Within harmonic transition-state theory on RPBE//rev-vdW-DF2, the H-transfer step from adsorbed HCO to the Mo(111) surface, HCO* → CO* + H* is found to have a log10 of the rate constant of the forward reaction in s⁻¹ at 200 °C of 12.7, a log10 of the rate constant of the forward reaction in s⁻¹ at 300 °C of 12.8, a log10 of the rate constant of the forward reaction in s⁻¹ at 400 °C of 12.8 and a log10 of the reverse reaction rate per site in s⁻¹ at unit coverages and 300 °C of 6.8.
conversion of surface-bound cyclo[C(CHCH2)CHCHCHCHCH] to cyclo[C(CHCH)CHCHCHCHCH] by O adatoms, with OH* as co-product, on Ru(10-15) was studied in harmonic transition-state theory on optB88-vdW//rev-vdW-DF2 (remark: the same calculation in rev-vdW-DF2 missed its lab check on barriers), where its log10 of the forward rate coefficient in s⁻¹ per surface site at 200 °C, for unit coverages of the reactants equals -4.0, its log10 of the forward rate coefficient in s⁻¹ per surface site at 300 °C, for unit coverages of the reactants equals -1.2, its log10 of the forward rate coefficient in s⁻¹ per surface site at 400 °C, for unit coverages of the reactants equals 0.9 and its log10 of the reverse reaction rate per site in s⁻¹ at unit coverages and 300 °C equals 1.8.